Computed values

Within r2SCAN+rVV10, a surface Mo atom (bonded to 10 Mo, and to N of the adsorbate; 0.1 Å above the adsorbate-free surface's top heavy atom) beside intact adsorbed SiMe3(NMe2) on pristine Mo(110) (adsorbed at a surface density of 0.89 × 10¹⁴ per cm²) (remark: at best metastable, as a reacted form is lower) is found to have a minimum bond distance r_min(Mo–Mo) of 2.72 Å, a longest Mo–Mo bond of 3.18 Å and a surface–adsorbate Mo–N bond length of 2.43 Å.